{"compound": "LaCu4Zn2", "space_group": "I4/mmm", "method": "r²SCAN", "ρ(300 K) [micro-ohm cm]": 19.4}
{"compound": "Nb3Pd", "space_group": "Pm-3n", "method": "GGA-PBEsol", "remark": "doubtful", "ρ(300 K) [micro-ohm cm]": 244.2}
{"compound": "IrAl", "space_group": "P3m1", "system": "in the NiAl lattice", "method": "GGA-PBEsol", "ρ(300 K) [micro-ohm cm]": 13.9}
{"compound": "SrCu3Zn2", "space_group": "P6/mmm", "method": "r²SCAN", "ρ(300 K) [micro-ohm cm]": 8.6}
{"compound": "TiVC", "space_group": "Cm", "method": "r²SCAN", "remark": "doubtful", "ρ(300 K) [micro-ohm cm]": 155.9}
{"compound": "Mg3Si2", "space_group": "P4/mbm", "method": "r²SCAN", "ρ(300 K) [micro-ohm cm]": 11.4}
{"compound": "LaRhP", "space_group": "P-6m2", "method": "r²SCAN", "ρ(300 K) [micro-ohm cm]": 71.8}
{"compound": "TaTiW6", "space_group": "Cmmm", "method": "r²SCAN", "ρ(300 K) [micro-ohm cm]": 5.9}
{"compound": "HfVInN", "space_group": "P-3m1", "method": "r²SCAN", "ρ(300 K) [micro-ohm cm]": 45.2}
{"compound": "TiTaPdAl3", "space_group": "Amm2", "method": "GGA-PBEsol", "ρ(300 K) [micro-ohm cm]": 27.8}
{"compound": "MgPtSn", "space_group": "F-43m", "method": "GGA-PBEsol", "ρ(300 K) [micro-ohm cm]": 7.0}
{"compound": "Hf3NbC2N2", "space_group": "P-6m2", "method": "r²SCAN", "ρ(300 K) [micro-ohm cm]": 32.7}